Calculated properties

We ran rev-vdW-DF2 on the TiF* ⟶ Ti* + F* dissociation on the Si-terminated (111) facet of TiSi2 (C54 phase) (remark: this method puts whole depositions too far uphill) and found that its ΔE_rxn (species adsorbed separately) is 1.02 eV.